First-principles data

When orthorhombic CrFeCa2O5(100) surface in Pnma, orthorhombic is calculated with r²SCAN+U, the work function is 4.64 eV.